{"formula": "Sb4 Sn3 Zn1", "sg": "R3m", "case": "119Sn Mössbauer spectrum", "xc": "r2SCAN+rVV10", "mean isomer shift against CaSnO3 or SnO2 [mm/s]": 2.35}
{"formula": "Mo2 O8 Pr1 Tl1", "sg": "P4/nnc", "xc": "HSE06 hybrid DFT", "remark": "4f levels left out", "computed band gap [eV]": 4.6}